Calculated properties

With AM05, we obtain for Ge_Fe in austenite (Fe) (1 in 27) (remark: doubtful: it includes the strain energy of another functional's geometry) a substitution energy of -1.2 eV.

With MACE-MPA-0+D3(BJ) (machine-learned potential), we obtain for Te_Se (site 3 of 3) in monoclinic TiSe3 (P21/m) (1 in 24) a substitution energy of 0.6 eV.

With r2SCAN+rVV10+SOC, we obtain for Nb_Ta in rhombohedral Mo6Ta (R-3) (1 in 5) (remark: doubtful: it includes the strain energy of another functional's geometry) a substitution energy of 0.1 eV.

With r2SCAN, we obtain for As_Ge (next to 5 Ge, 2 Mo and 3 Ti) in orthorhombic Mo2TiGe6 (C222) (1 in 24) a substitution energy of 0.2 eV.

Calculations on Bi substituting for S (site 2 of 3) in NaScP2S6 (Fdd2) (1 in 24) with r2SCAN yield a substitution energy of 2.6 eV.

Calculations on Cl substituting for I in NbSe2IBr (P-1) (1 in 6) with MACE-MPA-0 (machine-learned potential) (remark: doubtful: it includes the strain energy of another functional's geometry) yield a substitution energy of -0.8 eV.

With LDA, we obtain for S_Br (4-fold site) in orthorhombic Ag2CsBr3 (Cmcm) (1 in 12) (remark: doubtful: it includes the strain energy of another functional's geometry) a substitution energy of 1.5 eV.

Calculations on In_Ga in tetragonal GaZr4Si (I422) (1 in 4) with r2SCAN yield a substitution energy of 1.2 eV.

With r2SCAN, we obtain for Ge_Cu in chalcopyrite GaCuTe2 (1 in 16) (remark: doubtful) a substitution energy of 2.4 eV.

With rVV10, we obtain for Pd substituting for Sb in SnSb2Te4 (R-3m) (1 in 8) a substitution energy of 0.5 eV.

Calculations on Cu substituting for Cd (site 2 of 2) in Be2Cd2Zn3S7 (Cm) (1 in 6) with r2SCAN+rVV10 yield a substitution energy of 1.4 eV.

With MS-PBEl, we obtain for Cl_S (next to 1 Cu, 1 Hf and 2 Sc) in orthorhombic HfCuScS4 (Imma) (1 in 16) (remark: doubtful: it includes the strain energy of another functional's geometry) a substitution energy of 0.0 eV.

With r2SCAN, we obtain for Sn_Ga (site 5 of 7) in monoclinic ordered Ga0.875Al0.125Sb (Cm) (1 in 21) (remark: doubtful) a substitution energy of 1.1 eV.

With PBEsol, we obtain for Ge_As (site 1 of 6) in monoclinic Ga5In2PAs6 (Cm) (1 in 18) (remark: doubtful) a substitution energy of 1.0 eV.

With PBEsol, we obtain for Mg_In (next to 3 As, 2 In and 1 Sb) in triclinic In3AsSb2 (P1) (1 in 18) (remark: doubtful) a substitution energy of -0.6 eV.

With vdW-DF-cx, we obtain for Cd substituting for Ga in orthorhombic LaGaO3 (Pnma) (1 in 8) (remark: doubtful: it includes the strain energy of another functional's geometry) a substitution energy of 4.3 eV.

Calculations on Zn_Mn (site 2 of 2) in rhombohedral Mn3CrS6 (R-3) (1 in 9) with HSE06 yield a substitution energy of 1.1 eV.

With r2SCAN+SOC, we obtain for Tl_Al (4-fold site) in orthorhombic Al3ZnPd4La2 (C222) (1 in 9) (remark: doubtful: it includes the strain energy of another functional's geometry) a substitution energy of 0.7 eV.

Calculations on Al_Ni in orthorhombic NiSi (Pmmn) (1 in 16) with r2SCAN+rVV10 (remark: doubtful: it includes the strain energy of another functional's geometry) yield a substitution energy of 2.5 eV.

With r2SCAN, we obtain for Sn_Ga (site 1 of 3) in monoclinic Al3Ga3AsSb5 (Pm) (1 in 6) (remark: doubtful) a substitution energy of 1.1 eV.

Calculations on P_Ge in tetragonal ordered Ge0.2Si0.8 (I41/amd) (1 in 10) with r2SCAN yield a substitution energy of 0.3 eV.

Calculations on Pt_Sn in tetragonal SnHgCu2S4 (I-42m) (1 in 5) with HSE06 (remark: doubtful: it includes the strain energy of another functional's geometry) yield a substitution energy of 2.3 eV.

With r2SCAN+D3(BJ), we obtain for Li_Ta (site 2 of 2) in 4Hb-TaS2 (1 in 12) a substitution energy of 2.6 eV.

Calculations on Al substituting for Zn in CdHgZn2S4 (P-42m) (1 in 8) with HSE06 (remark: doubtful: it includes the strain energy of another functional's geometry) yield a substitution energy of 0.5 eV.

With HSE06, we obtain for Pb_Al (next to 6 Al, 3 Co, 4 Ir and 1 Pt) in triclinic Al5PtCo2Ir2 (P-1) (1 in 15) a substitution energy of 4.1 eV.

Calculations on P_Si in trigonal TaZr2SiC4 (P3m1) (1 in 4) with PBEsol yield a substitution energy of 1.3 eV.

Calculations on Fe_Sb in tetradymite-type Sb2SeTe2 (1 in 14) with rVV10 yield a substitution energy of 1.1 eV.

With r2SCAN+SOC, we obtain for Pb substituting for Ca in CaCuBN (P4/nmm) (1 in 8) a substitution energy of 4.8 eV.

Calculations on Ga_Al (next to 2 Co and 6 Fe) in orthorhombic Al2CoFe (Pmma) (1 in 16) with r2SCAN (remark: doubtful: the cells may be in different spin or electronic states, so their differences needn't come from the stated change) yield a substitution energy of 0.1 eV.

Calculations on Hf_Ti in tetragonal Sn4TaTi (I4/mcm) (1 in 4) with r2SCAN yield a substitution energy of 0.0 eV.

Calculations on Ta_Cu in L12 CuAu3 (1 in 8) with PBEsol yield a substitution energy of 0.6 eV.

Calculations on Cl_Se (site 2 of 2) in triclinic ordered Sn3SbTe0.5Se1.5 (P-1) (1 in 9) with OFR2 (remark: doubtful: it includes the strain energy of another functional's geometry) yield a substitution energy of -0.5 eV.